Calculated properties

(0001) surface of β-Si₃N₄ covered with NH₂ (6.0 nm⁻²) and NH (6.0 nm⁻²), reaction N-H* + Ge(OMe)4 → N-Ge(OMe)3* + MeOH (first ligand exchange), computational cell spanning 1.50 nm^2 | r²SCAN+rVV10 | final-state Ge–N bond length (new bond) 1.79 angstrom